crystal; symmetry; system; functional; result
Ta2AuAl; Pmmm, #47; -; r²SCAN; DOS at the Fermi level (SOC included) 0.48 per eV per atom
CuPSe3; P42/mnm; -; r²SCAN; bulk elastic modulus 25 GPa
Pt2FeAl; I4/mmm, #139; -; r²SCAN; "log-log slope of magnetic moment versus volume 0.31; bulk modulus −V(∂P/∂V) 213 GPa"
RbK2CuF8; P2/m, #10; -; r²SCAN; computed Eg (direct) 0.51 eV
C16H20Cl2NiO10; P-1, #2; -; r2SCAN+rVV10; "elastic modulus c45 2.1 GPa; elastic modulus c46 0.3 GPa; elastic modulus c56 -3.6 GPa"
La8Ge3AsTe4; R-3m, #166; -; r2SCAN+rVV10; "spectral extent of optical hyperbolicity 0.00 eV; average interband ε₂ between 800 and 2500 nm 6.3"
C6H4B2Cl6N2Se; C2/c, #15; -; r2SCAN+rVV10; "mean Bader atomic volume of carbon 10.5 Å³; mean Bader atomic volume of hydrogen 6.0 Å³; mean Bader atomic volume of boron 2.2 Å³; mean Bader atomic volume of nitrogen 11.9 Å³; mean Bader atomic volume of selenium 21.2 Å³; mean Bader atomic volume of chlorine 30.9 Å³"
RbPuSn2F8; P2/m, #10; 119Sn Mössbauer spectrum; r2SCAN+rVV10; "Sn Mössbauer shift δ (w.r.t. CaSnO3 or SnO2) 3.81 mm/s; quadrupolar splitting for Sn 1.72 mm/s; Vzz at the Sn nucleus -20.7 ×10²¹ V/m²; (Vxx − Vyy)/Vzz at the Sn site 0.01"
MoFe2 Laves phase; P63/mmc, #194; -; r²SCAN; "Fermi-level DOS projected onto Mo 4d orbitals (per eV per Mo atom) 0.83; Fermi-level DOS projected onto Fe 3d orbitals (per eV per Fe atom) 0.53"
Li3PrPm2Se6; C2/m, #12; -; r2SCAN shifted to the HSE06 gap; "zero-frequency electronic refractive index 2.50; electronic part of the relative permittivity (εel) 6.24; index of refraction at 589 nm 2.70; optical anisotropy Δn in the long-wavelength limit 0.107; birefringence at a wavelength of 589 nm 0.141; absorption threshold for vertical transitions at α = 1 μm⁻¹ 3.12 eV"
CaPdAl2; Pnma, #62; -; r²SCAN; volume 19.8 Å³ per atom
ZrTi5Ir6; Immm; -; r²SCAN; "dNN(Ti–Ir) 2.60 Å; dNN(Zr–Ir) 2.83 Å"